{"compound": "Y2IrPt3Al4", "space_group": "#115", "system": "193Ir nuclear gamma resonance (NGR) spectrum", "method": "DFT-r2SCAN", "quadrupole splitting (QS) at the Ir site [mm/s]": 1.22, "EFG Vzz (Ir) [×10²¹ V/m²]": 7.91, "quadrupole asymmetry parameter for iridium": 0.00}
{"compound": "V4MnGa", "space_group": "#123", "method": "r²SCAN with spin–orbit coupling", "magnetic anisotropy energy density [MJ/m³]": 0.065, "E_MAE [meV per magnetic atom]": 0.0068}
{"compound": "double perovskite Ba2YBiO6", "space_group": "Fm-3m", "system": "holes", "method": "HSE06 with spin–orbit coupling", "Seebeck coefficient S at T = 300 K and doping concentration 1e+18 cm⁻³ [μV/K]": 753, "Seebeck coefficient S at T = 300 K and doping concentration 1e+19 cm⁻³ [μV/K]": 554, "Seebeck coefficient S at T = 300 K and doping concentration 1e+20 cm⁻³ [μV/K]": 358, "Seebeck coefficient S at T = 300 K and doping concentration 1e+21 cm⁻³ [μV/K]": 172}
{"compound": "Zn4V2O9", "space_group": "#4", "system": "interstitial O (O(i)), in the growth that favours it most", "method": "r²SCAN with HSE06 band edges", "ΔEf(q = +2) with the Fermi energy at the VBM [eV]": 0.98}
{"compound": "CsAuGa2", "space_group": "#63", "system": "197Au nuclear gamma resonance (NGR) spectrum", "method": "DFT-r2SCAN", "quadrupole splitting (QS) at the Au site [mm/s]": 2.53, "EFG Vzz (Au) [×10²¹ V/m²]": 23.8, "quadrupole asymmetry parameter for gold": 0.07}
{"compound": "P4mm BaTiO3(210) on Pnma SnSe(100)", "method": "r²SCAN+rVV10 with HSE06 band edges", "valence band offset Ev(BaTiO3) − Ev(SnSe) [eV]": -2.53, "conduction band offset Ec(BaTiO3) − Ec(SnSe) [eV]": -0.22}
{"compound": "Nb6PtGa", "space_group": "I4/mmm", "method": "DFT-r2SCAN", "EFG Vzz (Pt) [×10²¹ V/m²]": -7.37, "quadrupole asymmetry parameter for platinum": 0.00}
{"compound": "Ba2ZnF6", "space_group": "#139", "system": "O dopant on a F site (O(F)), site 4c at 0 0.5 0", "method": "r²SCAN with HSE06 band edges", "E(+1/0) - E_VBM [eV]": 0.89}
{"compound": "HfCo4As2", "space_group": "#136", "method": "r²SCAN with spin–orbit coupling", "magnetic anisotropy energy density [MJ/m³]": 0.77, "E_MAE [meV per magnetic atom]": 0.11}
{"compound": "GaAl4Sb5", "space_group": "Imm2", "system": "Si on Al's site, site 4d at 0 0.4 0.0", "method": "DD-RSH-CAM", "remark": "further charges may be stable", "E(+1/-1) - E_VBM [eV]": 1.44, "E_CBM - E(+1/-1) [eV]": 0.21}
{"compound": "P63/mmc CuS(0001) on P3121 GaPO4(0001)", "method": "r²SCAN+rVV10 with HSE06 band edges", "remark": "this method failed a lab check: a barrier's change between two metals on one substrate", "Ec − EF at the interface [eV]": 3.09, "EF − Ev at the interface [eV]": 3.62}
{"compound": "LaYGaGe", "space_group": "Amm2", "method": "DFT-r2SCAN", "shortest Ga–Ge bond length [angstrom]": 2.62, "shortest Y–Ge bond length [angstrom]": 3.10, "shortest La–Ga bond length [angstrom]": 3.13}
{"compound": "MoS2 monolayer channel with an Al2O3 dielectric", "method": "DFT-r2SCAN", "remark": "a learned potential made the glass; this method failed its lab check", "ρ (insulator) [g/cm³]": 3.015, "insulator ε∞": 2.713}
{"compound": "Ca3SnTe4", "space_group": "#123", "system": "free holes", "method": "r²SCAN with spin–orbit coupling", "remark": "The undoped crystal's own electrons and holes change the coefficient by 10 μV/K or more up to 10¹⁸ per cm³ at 900 K, and the second set's often at heavier doping and lower temperature too. Those values hang on the gap, and on giving electrons and holes the same relaxation time. r2SCAN usually makes a gap too narrow. HSE06 gives these bands a gap of 0.86 eV", "highest power factor normalised by the relaxation time at 600 K with a Seebeck coefficient of magnitude no less than 100 microvolts per K [×10¹⁰ W/(m K² s)]": 16}
{"compound": "BaSr3Ca3", "space_group": "#148", "method": "DFT-r2SCAN", "net magnetic moment μ [μ_B/atom]": 0.0}
{"compound": "Mn2Pt9Au", "space_group": "#123", "method": "r²SCAN with spin–orbit coupling", "mL(Mn) with spins along the c direction [μ_B]": 0.026, "mL(Au) with spins along the c direction [μ_B]": 0.010, "m_orb(Mn) for M ∥ a [μ_B]": 0.026, "m_orb(Au) for M ∥ a [μ_B]": -0.005}